DFT results

* monoclinic Mo<sub>4</sub>SSe<sub>7</sub> (Pm), [100] axis strained uniaxially by -2.4%: PBE+D3(BJ) distance from Se to its farthest first-shell neighbor 2.531 Å, avg. transverse strain ε<sub>T</sub> 0.467 %